First-principles data

compound  space group  case  functional  result
La2ZnO4  P42/ncm  temperature: 300  Boltzmann equation in r2SCAN  mean ratio of phonon line width to phonon frequency at 300 K (DFT-BTE, r2SCAN) 22.81 %
HfCrSi  Pnma  -  GGA-PBEsol  E_form -0.63 eV/atom